DFT results

Q: What does DFT-HSE06 give for a vacancy of O in HfSiO4 [I41/amd] (net spin 0 μB at charge +2 and 1 μB at charge +1) (remark: one charge is never the lowest (negative U); one vibration describes it poorly; such barriers missed their lab check, and real ones can be far lower)?
A: The classical barrier for electron capture at charge state +2 (configuration-coordinate diagram) is 1.61 eV, the electron capture barrier from Marcus theory (initial charge state +2) is 0.14 eV, the E_b,p (classical, CC diagram, q = +1 before capture) is 0.27 eV and the Marcus barrier for valence-band hole capture by the +1 charge state is 0.16 eV.